Calculated properties

Formula, Space group, Case, Method, Remark, Result
α-quartz SiO2, -, "fluorine-fluorine pair (F_i–F_O), charge 0, C1 symmetry, local vibrational mode: the highest of 2, mainly a stretch of Si-F, in a phonon gap", r2SCAN meta-GGA, "its lab check passed, but had no case like this", harmonic wavenumber 937 cm-1; harmonic wavenumber (³⁰Si in place of ²⁸Si at a Si 1.58 Å from the defect's F) 927 cm-1
diamond cubic Si, Fd-3m, "zinc-carbon pair (ZnSi–CSi), charge -1, Cs but nearly C3v symmetry, local vibrational mode: the highest of 3", PBEsol at r2SCAN's lattice, -, "harmonic wavenumber (64-site cell, one k-point) 638 cm-1"